{"compound": "gas-phase reaction TiCl4 + PH3 → Ti(PH2)Cl3 + HCl", "method": "ωB97M-V//ωB97X-D3(BJ)", "remark": "this method missed its lab check on transition metals' reaction enthalpies", "ΔH_r(T = 298 K) [kJ/mol]": 112.9, "reaction Gibbs energy Δ_rG at 100 °C and 1 bar [kJ/mol]": 105.6, "reaction Gibbs energy Δ_rG at 200 °C and 1 bar [kJ/mol]": 103.5, "reaction Gibbs energy Δ_rG at 300 °C and 1 bar [kJ/mol]": 101.3, "reaction Gibbs energy Δ_rG at 400 °C and 1 bar [kJ/mol]": 98.9}
{"compound": "gaseous RuCl3", "system": "10 Pa in 100 Pa of N2", "method": "unimolecular rate theory on CCSD(T)//PBE0-D3(BJ)", "remark": "the same calculation in ωB97M-V missed its lab check on main-group rates; the program warned about an electronic state; spin-orbit coupling is treated only roughly", "log k upper limit (base 10, k in s⁻¹) for total one-step unimolecular decomposition at 100 °C": -18.3, "log k upper limit (base 10, k in s⁻¹) for total one-step unimolecular decomposition at 200 °C": -12.0, "log k upper limit (base 10, k in s⁻¹) for total one-step unimolecular decomposition at 300 °C": -8.0, "log k upper limit (base 10, k in s⁻¹) for total one-step unimolecular decomposition at 400 °C": -5.2, "lower-limit temperature for total one-step unimolecular decomposition at 0.01 s⁻¹ [°C]": 575}
{"compound": "a-InGaZnO (In:Ga:Zn = 2:1:3)", "system": "Zn atom (neighbours O at 1.89, 1.93, 2.10 and 2.12 Å; nearest metal Zn at 2.89 Å; 2.23 Å from the defect) at an O vacancy holding one H (charge 0; as H on metal; the missing O was bonded to 1 In and 2 Zn; nearest metals Zn at 1.9 Å, In at 2.2 Å, Zn at 2.2 Å, In at 2.8 Å and Zn at 3.1 Å)", "method": "LAK on r²SCAN geometries", "remark": "a learned potential made the glass; it may ionize in a larger cell; this form is never the stable one in HSE06", "s-channel spin population in the atom's projector augmented-wave sphere [electrons]": 0.002, "p contribution to the atom's net spin in its projector augmented-wave (PAW) sphere [electrons]": 0.017, "spin-up minus spin-down d occupation in the atom's PAW sphere [electrons]": 0.021}
{"compound": "gaseous BCl2Br", "system": "name: bromodichloroborane", "method": "binary-encounter-Bethe (BEB) theory on G0W0 levels//ωB97X-D3(BJ)", "remark": "not checked against measurements", "total electron ionization cross section at 12 eV [Å²]": 0.155, "total electron ionization cross section at 15 eV [Å²]": 1.66, "total electron ionization cross section at 20 eV [Å²]": 4.76, "total electron ionization cross section at 30 eV [Å²]": 8.83, "total electron ionization cross section at 50 eV [Å²]": 11.9, "total electron ionization cross section at 70 eV [Å²]": 12.3}
{"compound": "amorphous gallium-zinc oxide (2:1 Ga:Zn)", "system": "O atom (bonded to 3 Ga; 3.72 Å from the defect) at an O vacancy holding one H (charge +1; as H on metal; the missing O was bonded to 2 Ga and 2 Zn; nearest metals Ga at 1.7 Å, Ga at 2.2 Å, Zn at 2.5 Å, Zn at 2.5 Å and Zn at 2.9 Å)", "method": "r2SCAN meta-GGA", "remark": "not checked against measurements; a learned potential made the glass; without the cell's charged background, about 0.2 eV higher per unit of positive charge; with the core hole its sign may differ", "initial-state contribution to the O 1s binding energy shift from the average over O atoms in the defect-free film [eV]": 0.67, "O 1s BE shift (initial state only, same atom, defective minus pristine) [eV]": 0.14}
{"compound": "a-InGaZnO (In:Ga:Zn = 1:2:1)", "system": "O atom (bonded to 1 In, 1 Ga and 1 Zn; 2.72 Å from the defect) at interstitial H (charge -1; as H on metal; nearest metals Ga at 1.6 Å, Zn at 2.2 Å, Zn at 2.6 Å, Ga at 3.1 Å and Ga at 3.2 Å)", "method": "LAK on r²SCAN geometries", "remark": "such values missed their lab check; a learned potential made the glass; usually not the lowest form at this charge; includes a lasting rearrangement of the glass", "¹⁷O NMR quadrupolar coupling parameter C_Q [MHz]": 5.16}
{"compound": "adatom of hydrogen on the ScSi(010) surface terminated by scandium atoms", "system": "axes c < a < b, the most weakly bound atom of an adsorbed layer of 10.3 H atoms/nm² (6 per cell), with the others left on the surface, most stable site", "method": "rev-vdW-DF2", "h_H above the clean-surface top atomic plane [Å]": 0.64, "minimum H–Si interatomic distance [Å]": 1.73, "minimum H–Sc interatomic distance [Å]": 2.10, "minimum separation between this H and the remaining H adatoms [Å]": 2.42, "H Bader charge [e]": -0.61}
{"compound": "zinc-blende InP", "system": "Pt in an interstitial position, uncharged defects at 1E20/cm3, 300 K, relaxation-time approx.", "method": "r²SCAN + T-matrix and Boltzmann transport", "remark": "this method missed its lab check; rough, as an atom is too loosely held to be harmonic", "vibrational frequency below which modes carry 50% of the phonon heat flux [THz]": 1.7, "cutoff phonon mean free path for 50% accumulation of κ_lat [nm]": 80}
{"compound": "hexagonal Zr", "space_group": "No. 194", "system": "(11-20) cleavage, bulk interplanar distance at the cut d = 1.62 Å", "method": "r2SCAN meta-GGA", "remark": "r2SCAN probably overstates the clean faces' magnetism", "energy per unit area to pull the two half-crystals rigidly apart by 0.15 Å [J/m2]": 0.060, "energy per unit area to pull the two half-crystals rigidly apart by 0.3 Å [J/m2]": 0.211, "energy per unit area to pull the two half-crystals rigidly apart by 0.45 Å [J/m2]": 0.414, "energy per unit area to pull the two half-crystals rigidly apart by 0.6 Å [J/m2]": 0.646, "energy per unit area to pull the two half-crystals rigidly apart by 0.8 Å [J/m2]": 0.986, "energy per unit area to pull the two half-crystals rigidly apart by 1.05 Å [J/m2]": 1.411}
{"compound": "single Co adatom on Si(100)-(2×1), with one OH and one H on each dimer, and every OH on the same side of the row", "system": "adsorbate–surface reactions permitted", "method": "HSE06+D3(BJ)//r²SCAN+rVV10", "remark": "the same calculation in r2SCAN+rVV10 missed its lab check; an atom lies within the surface; it reacts with the surface, and a lower structure may well be missing", "E_b = E_slab + E_atom − E_slab+atom [eV]": 2.28}
{"compound": "the reaction Al(CH3)3* → Al(CH3)2* + CH3* on Al-terminated Al3Ta(110) precovered with 8.6 CH3O per nm²", "system": "1.4 nm² cell", "method": "r²SCAN+rVV10//rev-vdW-DF2", "remark": "the same calculation in rev-vdW-DF2 missed its lab check on clean surfaces' barriers; the layer has a lower arrangement that the search missed; the saddle has no imaginary mode on a rigid slab; the surface itself rearranges; the layer rearranges into a higher form than its reference, and a lower one may exist; the clean surface was searched harder than the layer; getting through the layer probably has a higher barrier; it binds differently on the clean surface; the clean surface's value is doubtful", "transition-state energy relative to that on the clean surface, both referenced to the gas phase [eV]": 2.62}
{"compound": "a-InGaZnO (In:Ga:Zn = 5:1:6)", "system": "In atom (neighbours O at 2.05, 2.08, 2.12, 2.18 and 2.21 Å; nearest metal In at 3.03 Å; 2.67 Å from the defect) at interstitial H (charge +1; as a hydroxyl; nearest metals In at 2.6 Å, In at 2.7 Å, In at 2.7 Å, Zn at 2.9 Å and Ga at 2.9 Å)", "method": "HSE06 ΔSCF on r²SCAN geometries", "remark": "not checked against measurements; a learned potential made the glass; includes a lasting rearrangement of the glass; without the cell's charged background, about 0.2 eV higher per unit of positive charge", "In 3d binding energy relative to the average for indium in the defect-free film [eV]": -0.07}